Computed values

intermetallic Zr6FeRu5 (Immm, #71) by DFT (r2SCAN) -> energy of formation -0.60 eV/atom
KHoP4O12 (C2/c, #15) by DFT (r2SCAN) -> energy of formation -2.67 eV/atom
CsSi2P3 (C2/c) by DFT (r2SCAN) -> energy of formation -0.45 eV/atom
intermetallic Sc3Zn3Al2 (Cmcm, #63) by DFT (r2SCAN) -> energy of formation -0.41 eV/atom
K2CuSbCl6 (P1) by r2SCAN+rVV10 -> energy of formation -1.48 eV/atom
Pd5BiSb (palladium bismuth antimonide) (P4/mmm, #123) by DFT (r2SCAN) -> energy of formation -0.31 eV/atom
KSr(NH2)3 (P2_1/c, #14) by DFT (r2SCAN) -> energy of formation -0.56 eV/atom
Ir2GeAs (Pmc2_1, #26) by DFT (r2SCAN) -> energy of formation -0.33 eV/atom
YCuSe2 (yttrium copper selenide) (P2_1/c, #14) by DFT (r2SCAN) -> energy of formation -1.42 eV/atom
intermetallic CoPdPt14 (Amm2, #38) by DFT (r2SCAN) -> energy of formation 0.00 eV/atom
intermetallic HfZr2Ni (Cmcm, #63) by DFT (r2SCAN) -> energy of formation -0.23 eV/atom
CaMg2AgIn4 (R-3m) by DFT (r2SCAN) -> energy of formation -0.19 eV/atom